At the rev-vdW-DF2 level, the SiO$_{2}$(110) surface (space group C222$_{1}$) (13.0-Å-thick slab) (remark: doubtful: it includes the strain energy of another functional's geometry) shows a surface energy of 1.85 J/m2. Experimentally, SiO2 (amorphous) has a mean surface energy of 0.26 J/m² (296 K, total surface energy, anhydrous, heat of solution).
According to GGA-PBE, the ordered Zr$_{0.5}$Ti$_{0.5}$N(110) surface (space group P4/mmm) (4.5-Å-thick slab) has a density of states within about 0.2 eV of the Fermi level of 0.556 states/eV per atom.
At the r²SCAN level, the (010) surface of aluminum niobium oxide AlNbO$_{4}$ (space group Pbcn) (11.3-Å-thick slab) shows an electron affinity of 3.92 eV.
According to AM05, the (100) surface of Fe$_{3}$Ni$_{2}$ intermetallic (space group C2/m) (11.3-Å-thick slab) has a work function of 4.28 eV.
According to r²SCAN, the orthorhombic NiGe(010) surface (3.5-Å-thick slab) has a work function of 4.98 eV.
At the PBE+D3(BJ) level, a two-dimensional structure of γ-In$_{2}$S$_{3}$ (space group P-3m1) (2 layers thick) shows an electron affinity of 5.92 eV.
At the GGA-PBEsol level, the (110) surface of Cr (space group Im-3m) (10.0 Å film) (remark: doubtful) shows a surface energy of 3.62 J/m2. In experiments on Cr (bcc, Im-3m), the mean surface energy is 2.2 J/m².
According to GGA-PBEsol, a neutral C vacancy (next to 6 Ta) in tantalum niobium carbide Ta$_{2}$Nb$_{2}$C$_{3}$ (space group R3m) (28-atom cell, μ$_{i}$ = μ$_{i}$(pure element)) has a formation energy of 1.66 eV.
According to LDA, a sheet of Ge2SbScSe5 (space group P3m1) (2 layers) (remark: doubtful) has a work function of 4.32 eV.
At the GGA-PBEsol level, a Ti atom occupying a Nb lattice site in ferroelectric LiNbO$_{3}$ (space group R3c) (substitution level 1/8) shows a lattice constant a of 5.125 Å, a lattice constant c of 13.80 Å, a mean distance from the doped site to its 6 nearest neighbours of 1.974 Å and a change in volume per atom of -0.519 %.
At the PBEsol+D3(BJ) level, Sb$_{6}$SeTe$_{8}$ (space group P1) shows a calculated gap between filled and empty levels of 0.085 eV.
According to r2SCAN+D3(BJ), a neutral W vacancy in niobium tungsten sulfide NbWS$_{4}$ (space group P-6m2) (24-atom cell, μ$_{i}$ = μ$_{i}$(pure element)) (remark: doubtful: it includes the strain energy of another functional's geometry) has a formation energy of 6.50 eV.